DFT results

Crystal, Symmetry, Theory, Bulk modulus B [GPa]
BaS2F10, C2/c, r2SCAN+rVV10, 19
Ti3V2N4, C2/m, DFT (r2SCAN), 257
BaMg4Ag2, P42/mnm, DFT (r2SCAN), 40
Sc6NiPt5, Cmmm, DFT (r2SCAN), 142